DFT results

Crystal, Symmetry, Case, Method, Remark, Result, measured
orthorhombic MgGeN2, -, "(0 1 0) slab, thickness t = 6.6 Å", PBE+D3, doubtful: it includes the strain energy of another functional's geometry, surface energy 2.05 J/m², -
Pd4Al3Ge, R3, "germanium-site antimony (Sb(Ge)), 1-in-4 replacement", MACE-MPA-0 (machine-learned potential), -, substitution energy 0.51 eV, -
CdZnO2, Cm, -, GGA-PBE, -, lattice constant a 12.67 Å; lattice constant b 3.449 Å; lattice constant c 8.280 Å; density 5.968 g/cm³; mean distance to the nearest neighbour 2.055 Å; β of the conventional cell 104.6 °, -
Ge3Si12P, P1, distant pair, r²SCAN, doubtful, interaction energy of the pair (negative for attraction) -0.020 eV, -
La4Pt4BiSb3, P-43m, -, GGA-PBEsol, -, volume 26.1 Å³ per atom, -
AlGa2As3, Cmc2_1, "(0 1 0) slab, thickness t = 10.4 Å", PET-MAD-S 1.6+D3(BJ) (machine-learned potential), -, surface energy 0.80 J/m², -
Ga2AlP3, P3m1, "S substituting for P (site 3 of 6), 5.56% S", GGA-PBEsol, doubtful, net spin moment of the cell 0.334 μB; largest spin moment on one atom 0.019 μB, -
InAlN2, Cm, "O substituting for N (site 1 of 4), 25% O", GGA-PBE, -, calculated widest gap near the Fermi level 0.271 eV; calculated gap between filled and empty levels 0.000 eV, "Al0.5In0.5N (alloy, wurtzite, P63mc): optical gap = 2.56 eV (film, sputtered on sapphire, degenerate n-type 10^20-10^21 cm-3, Burstein-Moss shifted)"
Pa3Sb4, I-43d, "neutral antimony-site vacancy (V(Sb)), 28 atoms/cell", GGA-PBEsol, -, density of states within about 0.4 eV of the Fermi level 2.451 states/eV per atom, -
Mg4SeTe3, P3m1, -, GGA-PBE, -, lattice constant a 4.521 Å; lattice constant c 14.68 Å; density 3.572 g/cm³; mean distance to the nearest neighbour 2.728 Å; shortest distance between two atoms 2.591 Å, -
SnGeSi4, Imm2, "(0 1 0) slab, 6.0 Å thick hydrogen-passivated film", PET-OMAD-S (machine-learned potential), -, surface energy relative to the bulk and H2 molecules 0.195 J/m², -
Sc4Fe3CoRh4, P2/m, -, PET-OMat-S (machine-learned potential), -, transverse speed of sound in a polycrystal 2.779 km/s; elastic Debye temperature 370.7 K, -
PbSiC2, P3m1, "carbon-site nitrogen (N(C)) (next to 1 Si), 25% N doping", GGA-PBE, -, calculated gap between filled and empty levels 0.000 eV, -
HfZrN2, P-6m2, "(11-20) slab, thickness t = 6.3 Å", GGA-PBE, -, mean distance to the nearest neighbour 2.137 Å; distance between the film's outermost nuclei 4.742 Å; shortest distance between two atoms 2.067 Å, -
orthorhombic CoP, -, "cobalt-site nickel (Ni(Co)), 1-in-16 replacement", DFT-LDA, doubtful: it includes the strain energy of another functional's geometry, substitution energy 0.60 eV, -
GaAlCO, P3m1, "aluminum-site silicon (Si(Al)), 1-in-9 replacement", AM05, doubtful: it includes the strain energy of another functional's geometry, substitution energy 1.64 eV, -